Calculated properties

With PBEsol, we obtain for W4Ag2YLaO16 [C2] an average distance from La to its 8 nearest neighbors of 2.462 Å and an average distance from Y to its 8 nearest neighbors of 2.383 Å.
Calculations on TaLa2AsO8 [Cm] with PBEsol yield an average distance from La to its 8 nearest neighbors of 2.545 Å.
Calculations on barium lanthanum chloride (BaLa2Cl8) [C2/m] with PBEsol yield an average distance from La to its 8 nearest neighbors of 2.870 Å.